Simulation summary

hydroxylated (101) surface of α-cristobalite SiO2 with 4.9 single silanol groups nm⁻², etch step (*O)SiF3 + HF(g) + NH3(g) → *OH + NH3(g) + SiF4(g) (HF breaking the last Si-O back bond, with NH3 as the proton's relay; once the site has reacted with 2 HF), simulation cell with a 1.63 nm² cross-section parallel to the surface / r2SCAN+rVV10 / difference in zero-point energy between the transition state and the adsorbed state (TS minus adsorbed): -0.10 eV / change in zero-point energy from the separated reactants to the transition state: 0.18 eV / zero-point energy correction to the reaction energy, from separated reactants to separated products: 0.08 eV
monoclinic HfO2(001) after fluorination, with 7.6 F atoms/nm² in bridge sites, surface Hf atom (bonded to 4 O and 2 F, and to N of the adsorbate; 0.9 Å below the adsorbate-free surface's top heavy atom; one of 2 alike) beside intact adsorbed HfCp(NMe2)3, at a coverage of 0.95/nm² / r2SCAN+rVV10 (remark: one of several forms of this termination; the surface is metastable, as it has a lower form) / length of the shortest hafnium–oxygen bond: 1.94 Å / Hf-O bond length (max): 2.44 Å / length of the shortest hafnium–fluorine bond: 2.10 Å / Hf-F bond length (max): 2.16 Å / Hf(surface)-N(adsorbate) bond distance: 2.34 Å